Calculated properties

Crystal & Case & Method & Remark & Result \\
\hline
Zn–Ga pair (neutral atoms, isolated) & most stable electronic state found, E = 0 for the dissociated atoms & scalar-relativistic MP2 & not checked against measurements & pair interaction energy at an interatomic distance of 2.4 Å -0.168 eV \\
an isolated pair of neutral Be and Pd atoms & lowest electronic state found, relative to the separate atoms & scalar-relativistic MP2 & not checked against measurements & pair interaction energy at an interatomic distance of 0.9 Å 48.68 eV; pair interaction energy at an interatomic distance of 1 Å 28.21 eV; pair interaction energy at an interatomic distance of 1.1 Å 15.97 eV; pair interaction energy at an interatomic distance of 1.2 Å 8.574 eV; pair interaction energy at an interatomic distance of 1.3 Å 4.023 eV; pair interaction energy at an interatomic distance of 1.4 Å 1.196 eV \\
an isolated pair of neutral Sr and Ag atoms & lowest electronic state found, relative to the separate atoms & scalar-relativistic r2SCAN & not checked against measurements & pair interaction energy at an interatomic distance of 0.7 Å 891.5 eV; pair interaction energy at an interatomic distance of 0.8 Å 540.3 eV; pair interaction energy at an interatomic distance of 0.9 Å 326.4 eV; pair interaction energy at an interatomic distance of 1 Å 201.2 eV; pair interaction energy at an interatomic distance of 1.1 Å 127.4 eV; pair interaction energy at an interatomic distance of 1.2 Å 82.30 eV \\
In–W pair (neutral atoms, isolated) & most stable electronic state found, E = 0 for the dissociated atoms & scalar-relativistic PBE0 & not checked against measurements; lacks spin-orbit coupling, which matters here & pair interaction energy at an interatomic distance of 1.1 Å 176.1 eV; pair interaction energy at an interatomic distance of 1.2 Å 116.1 eV; pair interaction energy at an interatomic distance of 1.3 Å 77.29 eV; pair interaction energy at an interatomic distance of 1.4 Å 51.26 eV; pair interaction energy at an interatomic distance of 1.5 Å 33.99 eV; pair interaction energy at an interatomic distance of 1.6 Å 22.52 eV \\
Rh–Tl pair (neutral atoms, isolated) & most stable electronic state found, E = 0 for the dissociated atoms & scalar-relativistic LDA & not checked against measurements & pair interaction energy at an interatomic distance of 0.9 Å 463.4 eV; pair interaction energy at an interatomic distance of 1 Å 292.4 eV \\
an isolated pair of neutral Ti and Ge atoms & lowest electronic state found, relative to the separate atoms & scalar-relativistic MP2 & not checked against measurements & pair interaction energy at an interatomic distance of 0.6 Å 658.7 eV; pair interaction energy at an interatomic distance of 0.7 Å 391.5 eV; pair interaction energy at an interatomic distance of 0.8 Å 247.6 eV; pair interaction energy at an interatomic distance of 0.9 Å 158.7 eV; pair interaction energy at an interatomic distance of 1 Å 101.6 eV; pair interaction energy at an interatomic distance of 1.1 Å 64.77 eV \\
C–Hg pair (neutral atoms, isolated) & most stable electronic state found, E = 0 for the dissociated atoms & scalar-relativistic PBE0 & not checked against measurements & pair interaction energy at an interatomic distance of 0.5 Å 771.8 eV; pair interaction energy at an interatomic distance of 0.6 Å 434.2 eV; pair interaction energy at an interatomic distance of 0.7 Å 248.8 eV; pair interaction energy at an interatomic distance of 0.8 Å 146.3 eV; pair interaction energy at an interatomic distance of 0.9 Å 88.35 eV; pair interaction energy at an interatomic distance of 1 Å 54.43 eV \\
an isolated pair of neutral Ti and Bi atoms & lowest electronic state found, relative to the separate atoms & scalar-relativistic r2SCAN & not checked against measurements; r2SCAN's free Ti atom has a configuration that isn't the lowest in CCSD(T); lacks spin-orbit coupling, which matters here & pair interaction energy at an interatomic distance of 1.1 Å 134.9 eV; pair interaction energy at an interatomic distance of 1.2 Å 91.29 eV; pair interaction energy at an interatomic distance of 1.3 Å 61.14 eV; pair interaction energy at an interatomic distance of 1.4 Å 40.95 eV; pair interaction energy at an interatomic distance of 1.5 Å 27.54 eV; pair interaction energy at an interatomic distance of 1.6 Å 18.09 eV \\
B–I pair (neutral atoms, isolated) & most stable electronic state found, E = 0 for the dissociated atoms & scalar-relativistic CCSD(T) & not checked against measurements & pair interaction energy at an interatomic distance of 0.2 Å 5132.9 eV; pair interaction energy at an interatomic distance of 0.25 Å 3210.9 eV; pair interaction energy at an interatomic distance of 0.3 Å 2117.6 eV; pair interaction energy at an interatomic distance of 0.35 Å 1471.6 eV; pair interaction energy at an interatomic distance of 0.4 Å 1067.7 eV; pair interaction energy at an interatomic distance of 0.45 Å 796.4 eV \\
P–Mn pair (neutral atoms, isolated) & most stable electronic state found, E = 0 for the dissociated atoms & scalar-relativistic MP2 & not checked against measurements & pair interaction energy at an interatomic distance of 1.1 Å 34.62 eV; pair interaction energy at an interatomic distance of 1.2 Å 24.24 eV; pair interaction energy at an interatomic distance of 1.3 Å 15.26 eV; pair interaction energy at an interatomic distance of 1.4 Å 8.996 eV; pair interaction energy at an interatomic distance of 1.5 Å 5.962 eV; pair interaction energy at an interatomic distance of 1.6 Å 3.269 eV \\
Ni–Pt pair (neutral atoms, isolated) & most stable electronic state found, E = 0 for the dissociated atoms & scalar-relativistic LDA & not checked against measurements; lacks spin-orbit coupling, which matters here & pair interaction energy at an interatomic distance of 1.6 Å 3.236 eV; pair interaction energy at an interatomic distance of 1.8 Å -2.419 eV; pair interaction energy at an interatomic distance of 2 Å -4.270 eV \\
an isolated pair of neutral Sb and Ta atoms & lowest electronic state found, relative to the separate atoms & scalar-relativistic ωB97M-V & not checked against measurements & pair interaction energy at an interatomic distance of 0.9 Å 449.6 eV; pair interaction energy at an interatomic distance of 1 Å 286.3 eV \\
As–Tl pair (neutral atoms, isolated) & most stable electronic state found, E = 0 for the dissociated atoms & scalar-relativistic CCSD(T) & not checked against measurements; lacks spin-orbit coupling, which matters here & pair interaction energy at an interatomic distance of 1.1 Å 139.7 eV; pair interaction energy at an interatomic distance of 1.2 Å 88.16 eV; pair interaction energy at an interatomic distance of 1.3 Å 56.13 eV; pair interaction energy at an interatomic distance of 1.4 Å 35.86 eV; pair interaction energy at an interatomic distance of 1.5 Å 22.81 eV; pair interaction energy at an interatomic distance of 1.6 Å 14.32 eV \\
Ti–I pair (neutral atoms, isolated) & most stable electronic state found, E = 0 for the dissociated atoms & scalar-relativistic MP2 & not checked against measurements & pair interaction energy at an interatomic distance of 1.5 Å 24.46 eV; pair interaction energy at an interatomic distance of 1.6 Å 15.47 eV; pair interaction energy at an interatomic distance of 2.2 Å -1.832 eV; pair interaction energy at an interatomic distance of 2.4 Å -2.876 eV \\
an isolated pair of neutral In and Cs atoms & lowest electronic state found, relative to the separate atoms & scalar-relativistic Hartree-Fock & not checked against measurements & pair interaction energy at an interatomic distance of 0.8 Å 776.6 eV; pair interaction energy at an interatomic distance of 0.9 Å 496.0 eV; pair interaction energy at an interatomic distance of 1 Å 317.2 eV; pair interaction energy at an interatomic distance of 1.1 Å 206.7 eV; pair interaction energy at an interatomic distance of 1.2 Å 138.5 eV; pair interaction energy at an interatomic distance of 1.3 Å 95.26 eV \\
K–Zr pair (neutral atoms, isolated) & most stable electronic state found, E = 0 for the dissociated atoms & scalar-relativistic MP2 & not checked against measurements & pair interaction energy at an interatomic distance of 2.6 Å 0.334 eV; pair interaction energy at an interatomic distance of 2.8 Å 0.041 eV \\
Rh–Pt pair (neutral atoms, isolated) & most stable electronic state found, E = 0 for the dissociated atoms & scalar-relativistic PBE0 & not checked against measurements & pair interaction energy at an interatomic distance of 0.9 Å 419.2 eV; pair interaction energy at an interatomic distance of 1 Å 253.0 eV \\
O–Ru pair (neutral atoms, isolated) & most stable electronic state found, E = 0 for the dissociated atoms & scalar-relativistic LDA & not checked against measurements & pair interaction energy at an interatomic distance of 1 Å 29.71 eV; pair interaction energy at an interatomic distance of 1.1 Å 13.29 eV; pair interaction energy at an interatomic distance of 1.2 Å 3.693 eV; pair interaction energy at an interatomic distance of 1.3 Å -1.755 eV; pair interaction energy at an interatomic distance of 1.4 Å -4.645 eV; pair interaction energy at an interatomic distance of 1.5 Å -6.218 eV \\
an isolated pair of neutral Ge and In atoms & lowest electronic state found, relative to the separate atoms & scalar-relativistic CCSD(T) & not checked against measurements & pair interaction energy at an interatomic distance of 2.4 Å -1.862 eV \\
pair of neutral Zr atoms in vacuum & most stable electronic state found, E = 0 for the dissociated atoms & scalar-relativistic PBE0 & not checked against measurements & pair interaction energy at an interatomic distance of 1.4 Å 29.03 eV; pair interaction energy at an interatomic distance of 1.5 Å 16.51 eV; pair interaction energy at an interatomic distance of 1.6 Å 8.468 eV; pair interaction energy at an interatomic distance of 1.8 Å 0.480 eV; pair interaction energy at an interatomic distance of 2 Å -2.323 eV; pair interaction energy at an interatomic distance of 2.2 Å -2.921 eV \\
Be–Si pair (neutral atoms, isolated) & most stable electronic state found, E = 0 for the dissociated atoms & scalar-relativistic ωB97M-V & not checked against measurements & pair interaction energy at an interatomic distance of 0.6 Å 111.3 eV; pair interaction energy at an interatomic distance of 0.7 Å 68.76 eV; pair interaction energy at an interatomic distance of 0.8 Å 45.08 eV; pair interaction energy at an interatomic distance of 0.9 Å 31.00 eV; pair interaction energy at an interatomic distance of 1 Å 21.94 eV; pair interaction energy at an interatomic distance of 1.1 Å 15.69 eV \\
Li–Mg pair (neutral atoms, isolated) & most stable electronic state found, E = 0 for the dissociated atoms & scalar-relativistic PBE0 & not checked against measurements & pair interaction energy at an interatomic distance of 1.2 Å 8.850 eV; pair interaction energy at an interatomic distance of 1.3 Å 6.915 eV; pair interaction energy at an interatomic distance of 1.4 Å 5.467 eV; pair interaction energy at an interatomic distance of 1.5 Å 4.333 eV; pair interaction energy at an interatomic distance of 1.6 Å 3.422 eV; pair interaction energy at an interatomic distance of 1.8 Å 2.097 eV \\
S–Rb pair (neutral atoms, isolated) & most stable electronic state found, E = 0 for the dissociated atoms & scalar-relativistic ωB97M-V & not checked against measurements & pair interaction energy at an interatomic distance of 1.1 Å 81.31 eV; pair interaction energy at an interatomic distance of 1.2 Å 53.44 eV; pair interaction energy at an interatomic distance of 1.3 Å 35.26 eV; pair interaction energy at an interatomic distance of 1.4 Å 23.52 eV; pair interaction energy at an interatomic distance of 1.5 Å 15.97 eV; pair interaction energy at an interatomic distance of 1.6 Å 10.81 eV \\
He–Ag pair (neutral atoms, isolated) & most stable electronic state found, E = 0 for the dissociated atoms & scalar-relativistic r2SCAN & not checked against measurements & pair interaction energy at an interatomic distance of 0.7 Å 70.84 eV; pair interaction energy at an interatomic distance of 0.8 Å 43.95 eV; pair interaction energy at an interatomic distance of 0.9 Å 27.70 eV; pair interaction energy at an interatomic distance of 1 Å 17.55 eV; pair interaction energy at an interatomic distance of 1.1 Å 11.17 eV; pair interaction energy at an interatomic distance of 1.2 Å 7.172 eV \\